Simulation summary

Compound & Method & Remark & Result \\
\hline
Pt in place of one Mo atom 4.1 Å below the Si-terminated Mo3Si(110) surface & rev-vdW-DF2 & - & height of Pt above the clean surface's top atoms -4.11 Å; displacement of Pt from the lattice site 0.09 Å; distance from Pt to the nearest Mo 2.55 Å; distance from Pt to the nearest Si 2.71 Å; Bader charge of Pt -1.05 e; largest displacement of a host atom 0.13 Å \\
single Pt dopant replacing a host atom 4.0 Å under the Rh(110) surface & rev-vdW-DF2 & - & height of Pt above the clean surface's top atoms -3.93 Å; displacement of Pt from the lattice site 0.02 Å; distance from Pt to the nearest Rh 2.68 Å; Bader charge of Pt -0.25 e; largest displacement of a host atom 0.04 Å \\
Pt in place of one Ir atom 1.8 Å below the Ir(100) surface & rev-vdW-DF2 & the real surface reconstructs, unlike this one & height of Pt above the clean surface's top atoms -1.85 Å; displacement of Pt from the lattice site 0.02 Å; distance from Pt to the nearest Ir 2.68 Å; Bader charge of Pt -0.08 e; largest displacement of a host atom 0.03 Å \\
Pt-substituted CoAl(110) (one Al replaced in the terminating Al/Co plane) & rev-vdW-DF2 & - & height of Pt above the clean surface's top atoms -0.02 Å; displacement of Pt from the lattice site 0.02 Å; distance from Pt to the nearest Co 2.50 Å; distance from Pt to the nearest Al 2.74 Å; Bader charge of Pt -1.01 e; largest displacement of a host atom 0.10 Å \\